DFT results

Q: What does DFT (LDA) give for Al on the Zn site in Sc₄AgZn₂In [#166] (1 in every 8 substituted) (remark: doubtful: it includes the strain energy of another functional's geometry)?
A: The substitutional energy is -0.2 eV.

Task: estimate the DFT (PBEsol) result for Pt on the Pd site in RhPd₃As₈ [#148] (1 in every 6 substituted).
Answer: substitutional energy -0.5 eV

Q: What does optB88-vdW give for Li on the Hf site in cubic trihafnium tetranitride [#220] (1 in every 12 substituted) (remark: doubtful: it includes the strain energy of another functional's geometry)?
A: The substitutional energy is 5.7 eV.

Task: estimate the DFT (PBEsol) result for Sn on the In site (next to 4 In, 4 Mg and 4 Y) in Mg₂YIn₃ [#12] (1 in every 18 substituted).
Answer: substitutional energy -0.3 eV

Task: estimate the DFT (PBEsol) result for Sc on the Zr site in MgZr₂As₂ [#127] (1 in every 12 substituted).
Answer: substitutional energy -0.4 eV

Q: What does DFT (PBEsol) give for Bi substituting for Si (5-fold site) in CaCu4Si3 [P4/mmm] (1 in 12)?
A: The substitutional energy is 0.8 eV.

Task: estimate the MACE-MPA-0 (machine-learned potential) result for C substituting for N (site 2 of 4) in Sc5Al3N8 [P2/m] (1 in 16).
Answer: substitutional energy 3.4 eV

Task: estimate the MACE-MPA-0 (machine-learned potential) result for W substituting for Zr in Y3Zr2N4 [P-3m1] (1 in 8).
Answer: substitutional energy 3.4 eV

Q: What does DFT (r2SCAN) give for Hf substituting for Sr (next to 2 Mg and 5 Zn) in Sr4MgZn3 [Pmm2] (1 in 16)?
A: The substitutional energy is 1.5 eV.

Task: estimate the PET-OMat-S (machine-learned potential) result for Ir substituting for Ga in zinc-blende GaSb [F-43m] (1 in 16).
Answer: substitutional energy 1.5 eV

Q: What does DFT (r2SCAN) give for Cd on the Ti site in TiAl₂ [#12] (1 in every 18 substituted)?
A: The substitutional energy is 2.5 eV.

Task: estimate the PET-OMAD-S (machine-learned potential) result for Cd on the Zn site (6-fold site) in YNiZn₄ [#187] (1 in every 24 substituted).
Answer: substitutional energy 0.5 eV

Task: estimate the OFR2 result for Cu on the Zn site in CdSnZnO₃ [#11] (1 in every 4 substituted) (remark: doubtful: it includes the strain energy of another functional's geometry).
Answer: substitutional energy 1.7 eV

Task: estimate the PET-OMat-S (machine-learned potential) result for Sb on the Si site (next to 6 Ni, 1 Ru and 6 Si) in RuNi₃Si₄ [#146] (1 in every 16 substituted).
Answer: substitutional energy 2.2 eV

Task: estimate the hybrid DFT (HSE06) result for Se substituting for Ge in GeSb2Te4 [R3m] (1 in 4) (remark: doubtful: it includes the strain energy of another functional's geometry).
Answer: substitutional energy 0.8 eV

Q: What does r2SCAN+rVV10 give for Au substituting for Ru in YRuP [P-62m] (1 in 9)?
A: The substitutional energy is 0.7 eV.